Computed values

* Ba2CaRuFe2O9 (P-3m1): r2SCAN formation energy -2.16 eV atom⁻¹
* Ni₄Mn₃Fe (No. 139): HSE06 (remark: doubtful: it includes the strain energy of another functional's geometry) formation energy -0.24 eV atom⁻¹
* ScBiS2 (C2/c): BEEF-vdW (remark: doubtful: it includes the strain energy of another functional's geometry) formation energy -1.31 eV atom⁻¹
* Sr4Sn4O11 (Pm): LDA (remark: doubtful: it includes the strain energy of another functional's geometry) formation energy -2.53 eV atom⁻¹
* Sc₄P₂SbAsO₁₆ (No. 71): HSE06 formation energy -2.46 eV atom⁻¹
* ordered In₀.₂Ga₀.₆Al₀.₂P₀.₆As₀.₄ (No. 21): HSE06 formation energy -0.48 eV atom⁻¹
* ordered Cd₀.₄Hg₀.₆Se₀.₄Te₀.₂S₀.₄ (No. 6): r2SCAN formation energy -0.39 eV atom⁻¹
* Pt₆NiZn₂ (No. 69): PET-OMat-S (machine-learned potential) formation energy -0.29 eV atom⁻¹
* FeCoPd₂Mn₂Ni₂ (No. 10): r2SCAN (remark: doubtful: it includes the strain energy of another functional's geometry) formation energy 0.06 eV atom⁻¹
* TlCdSbBr₆ (No. 149): r²SCAN+rVV10 formation energy -1.04 eV atom⁻¹
* Hf3Ir3Co3AlIn2 (Imm2): SevenNet-0 (machine-learned potential) formation energy -0.62 eV atom⁻¹
* Zr₂Ru₃NiGe₃ (No. 38): LAK (remark: doubtful: it includes the strain energy of another functional's geometry) formation energy -0.52 eV atom⁻¹
* ZrV₂Te₆ (No. 12): optB88-vdW (remark: doubtful: it includes the strain energy of another functional's geometry) formation energy -0.48 eV atom⁻¹
* ZnSnBiSb (No. 9): PET-OMAD-S (machine-learned potential) formation energy 0.04 eV atom⁻¹
* ordered Zr₄PtIn₀.₅Ga₂.₅ (No. 139): HSE06 formation energy -0.67 eV atom⁻¹
* SrCo₂PAs (No. 107): rMS-RPBEl (remark: doubtful: it includes the strain energy of another functional's geometry) formation energy -0.66 eV atom⁻¹
* Ba₄InO (No. 88): PBEsol formation energy -0.97 eV atom⁻¹
* Zr2TaSe6 (C2/m): r²SCAN+D3(BJ) formation energy -1.32 eV atom⁻¹
* Hf₄VC₅ (No. 139): r²SCAN+SOC (remark: doubtful: it includes the strain energy of another functional's geometry) formation energy -0.94 eV atom⁻¹
* BaAu₂AgGa (No. 119): r²SCAN+SOC (remark: doubtful: it includes the strain energy of another functional's geometry) formation energy -0.50 eV atom⁻¹
* Au3In2Bi (Cmcm): PBEsol formation energy -0.17 eV atom⁻¹
* scandium(III) sulfide (No. 167): PBEsol formation energy -1.95 eV atom⁻¹ [observed: Sc2S3 (Fddd): formation enthalpy -1171.5 kJ/mol, or -2.4284 eV/atom (298 K)]
* MoRh₂ (No. 62): r²SCAN+SOC (remark: doubtful: it includes the strain energy of another functional's geometry) formation energy -0.26 eV atom⁻¹
* Mn3CoIr2Si6 (C2/m): BEEF-vdW formation energy -0.41 eV atom⁻¹